[DFT-HSE06] a Si vacancy near the interface of SiO2 on Si0.75Ge0.25(001) strained to Si, 5.0 Å into the Si0.75Ge0.25 from interface 1, at a site bonded to 1 Ge + 3 Si (remark: one site in one model; a nearby site is lower; a lower state of another sort isn't counted; not converged with the cell's size; this method missed its lab check): (+1/0) charge transition level above the VBM of Si0.75Ge0.25 = 0.06 eV, E_C − E_t (+1/0, Si0.75Ge0.25) = 0.86 eV, thermodynamic transition level ε(+1/0) relative to the valence band maximum of amorphous SiO2 = 3.78 eV, trap depth below the conduction band of amorphous SiO2, +1/0 transition = 3.69 eV, (0/-1) charge transition level above the VBM of Si0.75Ge0.25 = 0.24 eV, E_C − E_t (0/-1, Si0.75Ge0.25) = 0.67 eV